[HSE06] substitutional Sn on an In site with added F near the amorphous HfO₂/amorphous In₂O₃ interface, at a depth of 6.6 Å in amorphous In₂O₃ from interface 1 (remark: one site in one model; shallow levels aren't counted; the passivant doesn't stay bonded at the defect; includes a wider rearrangement of the stack): stable charge with the Fermi level at the VBM of amorphous In2O3 = 2 e, stable charge with the Fermi level at the CBM of amorphous In2O3 = 0.00 e